| Formula | Symmetry | Case | experiment | Theory | Remark | Result |
|---|---|---|---|---|---|---|
| NbCuAl | Imma | constrained to the ZrCuAl lattice | - | r2SCAN+rVV10 | - | density of states within about 0.2 eV of the Fermi level 0.549 states/eV per atom |
| Nb4W2PtCu | R-3m | - | - | HISS | - | density of states within about 0.2 eV of the Fermi level 0.701 states/eV per atom |
| FeAu | P4/mmm | - | - | DFT-r2SCAN | - | density of states within about 0.2 eV of the Fermi level 0.563 states/eV per atom; mean Fermi velocity 5.122 10⁵ m/s; spin polarisation near the Fermi level -56.38 %; shear modulus (Hill average) 48.39 GPa; Young's modulus (Hill average) 131.8 GPa; elastic constant C11 220.4 GPa |
| ZrZnSnAl | Pmmm | - | - | DFT-PBEsol | - | density of states within about 0.2 eV of the Fermi level 0.456 states/eV per atom; mean Fermi velocity 5.957 10⁵ m/s; shear modulus (Hill average) 46.64 GPa; Young's modulus (Hill average) 121.0 GPa; Poisson's ratio (Hill average) 0.296; longitudinal speed of sound in a polycrystal 4.847 km/s |
| CrVMoN3 | P3m1 | on the lattice of CrVZrN3 | - | SOGGA11 | doubtful | density of states within about 0.2 eV of the Fermi level 0.691 states/eV per atom; spin polarisation near the Fermi level -25.70 %; largest spin moment on one atom 2.297 μB |
| ZrSnSe2Te2 | P-3m1 | constrained to the ZrPtSe2Te2 lattice | - | DFT (LDA) | - | density of states within about 0.2 eV of the Fermi level 0.332 states/eV per atom |
| Ca2RuCoSn4 | Amm2 | biaxially strained by +1.5% in the (001) plane | - | TASK | doubtful | density of states within about 0.2 eV of the Fermi level 0.442 states/eV per atom |
| K2MgCoH6 | P-3m1 | under 10 GPa | - | DFT-HSE06 | - | density of states within about 0.2 eV of the Fermi level 0.231 states/eV per atom |
| MnFe5PtPd | Amm2 | - | - | WC | - | density of states within about 0.2 eV of the Fermi level 0.893 states/eV per atom; spin polarisation near the Fermi level -29.54 %; largest spin moment on one atom 3.079 μB |
| Cr2Ru3Al | P4/mmm | - | - | DFT-r2SCAN | - | density of states within about 0.2 eV of the Fermi level 0.801 states/eV per atom; spin polarisation near the Fermi level 86.01 %; largest spin moment on one atom 1.989 μB |
| RuPtCuAl | F-43m | - | - | DFT-r2SCAN | doubtful: the average over energy may be far from the value at the Fermi level itself, and can even change the other way | density of states within about 0.2 eV of the Fermi level 0.830 states/eV per atom |
| cubic perovskite SrFeO3 | Pm-3m | - | ordered moment = 2.7 μB (perovskite, for Fe, 77 K, helical spin structure) | DFT-r2SCAN | - | density of states within about 0.2 eV of the Fermi level 0.158 states/eV per atom; spin polarisation near the Fermi level 17.25 %; largest spin moment on one atom 3.327 μB |
| IrSn2 | Fm-3m | +1.6% biaxial strain in the (001) plane, other dimensions held | - | DFT (LDA) | - | density of states within about 0.2 eV of the Fermi level 0.481 states/eV per atom; mean Fermi velocity 6.993 10⁵ m/s |
| ordered InZrSe1.5S1.5 | Pm | biaxially strained by +2% in the (001) plane | - | DFT-PBEsol | - | density of states within about 0.2 eV of the Fermi level 0.603 states/eV per atom; mean in-plane stress, positive in tension 0.930 GPa |
| PbHg3Te4 | Amm2 | - | - | MS2 | - | density of states within about 0.2 eV of the Fermi level 0.236 states/eV per atom |
| MgRhNiIn | F-43m | - | - | DFT-PBEsol | - | density of states within about 0.2 eV of the Fermi level 0.553 states/eV per atom; mean Fermi velocity 4.519 10⁵ m/s; shear modulus (Hill average) 48.87 GPa; Young's modulus (Hill average) 132.3 GPa; elastic constant C11 173.1 GPa; elastic constant C12 140.3 GPa |
| Hf4Si2CN | P-3m1 | - | - | DFT (LDA) | - | density of states within about 0.2 eV of the Fermi level 0.317 states/eV per atom |
| Ti2V2CN3 | Cmmm | under uniaxial strain of +1.2% in the [001] direction | - | AM05 | - | density of states within about 0.2 eV of the Fermi level 0.501 states/eV per atom |
| MnSnS3 | P21/m | FM spin arrangement | - | rev-vdW-DF2 | - | density of states within about 0.2 eV of the Fermi level 0.356 states/eV per atom; spin polarisation near the Fermi level -18.62 %; largest spin moment on one atom 3.682 μB |
| Sc4AuAg2Cd | R-3m | - | - | SCAN | - | density of states within about 0.2 eV of the Fermi level 0.654 states/eV per atom |
| Ti2BiAs | R-3m | - | - | DFT-PBEsol | - | density of states within about 0.2 eV of the Fermi level 0.646 states/eV per atom; mean Fermi velocity 2.572 10⁵ m/s; shear modulus (Hill average) 49.83 GPa; Young's modulus (Hill average) 128.4 GPa; elastic constant C11 156.9 GPa; elastic constant C12 64.49 GPa |
| AgPtCuAl5 | P4mm | constrained to the CoPtCuAl5 lattice | - | DFT (LDA) | - | density of states within about 0.2 eV of the Fermi level 0.331 states/eV per atom |
| FeCo4Ni2 | R3m | -0.5% biaxial strain in the (0001) plane | - | DFT-PBEsol | - | density of states within about 0.2 eV of the Fermi level 1.119 states/eV per atom; spin polarisation near the Fermi level -57.83 %; largest spin moment on one atom 2.160 μB; energy relative to the unstrained cell 0.833 meV/atom; mean in-plane stress, positive in tension -2.446 GPa |
| CoPt3Ni4 | Imm2 | - | - | LDA (VWN) | - | density of states within about 0.2 eV of the Fermi level 1.418 states/eV per atom; spin polarisation near the Fermi level -52.71 %; largest spin moment on one atom 1.826 μB |
| YScGe | I4/mmm | - | - | LDA+SOC | - | density of states within about 0.2 eV of the Fermi level 1.316 states/eV per atom |
| ZrV2CrC4 | R3m | - | - | DFT-r2SCAN | - | density of states within about 0.2 eV of the Fermi level 0.379 states/eV per atom; spin polarisation near the Fermi level 3.77 %; largest spin moment on one atom 2.243 μB |
| IrPt5 | C2/m | - | - | OFR2 | - | density of states within about 0.2 eV of the Fermi level 1.585 states/eV per atom |
| SiC | P-4m2 | - | - | GFN1-xTB (tight binding) | - | density of states within about 0.2 eV of the Fermi level 0.349 states/eV per atom |
| 211 MAX phase Nb2AlC | - | - | - | WC | - | density of states within about 0.2 eV of the Fermi level 0.402 states/eV per atom |
| Nb3W2Mo2 | R-3m | - | - | DFT-HSE06 | - | density of states within about 0.2 eV of the Fermi level 0.449 states/eV per atom |
| Fe7Ni2 | P-3m1 | biaxially strained by +2.4% in the (0001) plane | - | HISS | doubtful: the cells may be in different spin or electronic states, so their differences needn't come from the stated change | density of states within about 0.2 eV of the Fermi level 0.240 states/eV per atom; spin polarisation near the Fermi level -18.19 %; largest spin moment on one atom 3.228 μB |
| RhCo2Ni | Pmm2 | biaxially strained by +0.75% in the (001) plane | - | DFT (LDA) | - | density of states within about 0.2 eV of the Fermi level 1.143 states/eV per atom; mean Fermi velocity 2.644 10⁵ m/s; spin polarisation near the Fermi level -29.95 %; largest spin moment on one atom 1.628 μB |